Simulation summary

## wurtzite Al$_{0.83}$Sc$_{0.17}$N doped with 8.33% In on the cation sites, zero stress, one Al$_{36}$Sc$_{8}$In$_{4}$N$_{48}$ special quasirandom structure (SQS)
r2SCAN+rVV10 results
volume per cation site: 22.65 Å³
c/a lattice parameter ratio: 1.578
⟨u⟩: 0.3859

## gas-phase abstraction Ru(chd)(CO)3 + CH3 → Ru(cyclo[CH2CHCHCHCHCH])(CO)3 + CH4, chd: 1,3-cyclohexadiene
r2SCAN-D4//ωB97X-D3(BJ) results
remark: the same calculation in ωB97M-V missed its lab check on activation energies
ΔH‡ (298 K, doublet path, vs. separated reactants): 15.2 kJ/mol

## gas-phase reaction HfH4 + H2S → HfH3(SH) + H2
r2SCAN-D4//PBE0-D3(BJ) results
remark: not checked against measurements; the reactants first form a complex; the barrier from the reactants' complex may be much higher
one-step barrier height in enthalpy at 298 K with respect to the free reactants: -40.5 kJ/mol

## P adatom defect in free-standing monolayer WS$_{2}$ (2H phase)
dielectric-dependent range-separated hybrid r2SCAN results
remark: the same atoms are lower as another defect; such values missed their lab check
transition level ε(1+/0) measured from the VBM: 0.74 eV
transition level ε(1+/0) measured down from the CBM: 2.19 eV
(+1/0) charge transition level relative to the vacuum level: -5.69 eV
transition level ε(0/1-) measured from the VBM: 2.31 eV
transition level ε(0/1-) measured down from the CBM: 0.62 eV
(0/-1) charge transition level relative to the vacuum level: -4.12 eV

## N on O's site in amorphous InGaZnO4, at an O site originally bonded to Ga at 1.82 Å, In at 2.10 Å, In at 2.11 Å
hybrid DFT (HSE06) results
remark: a learned potential made the glass; not checked against measurements, and a related check on crystals missed; the RPA puts such levels lower in energy; one site in one model
transition level ε(1+/1-) measured down from the CBM: 0.75 eV

## gas-phase DEA channel Pt(CO)$_{2}$(PF$_{3}$) + e⁻ → Pt(CO)(PF$_{3}$)⁻ + CO
PBE0-D3(BJ)//ωB97X-D3(BJ) results
remark: not checked against measurements
reaction threshold energy from thermochemistry at 0 K: 0.22 eV

## vacuum-separated HfO$_{2}$ (011) slab containing 8 cation planes and constructed from the non-centrosymmetric orthorhombic structure (space group Pca2_1), polar axis c, in-plane lattice relaxed, with areas as cut, with 1 × (OH⁻ added on the positive face and H⁺ added on the negative face) per 37 Å² cell
r2SCAN+rVV10 results
remark: not checked against measurements
vertical distance from cation layer 7 to cation layer 8, counted from the surface with positive bound charge: 1.620 Å

## splitting of a free RuF2Cl2 molecule into neutral RuF2Cl and Cl fragments
PBE0-D3(BJ)//ωB97X-D3(BJ) results
remark: not checked against measurements; a ground state's spin is unsure
ΔE$_{diss}$(0 K): 2.18 eV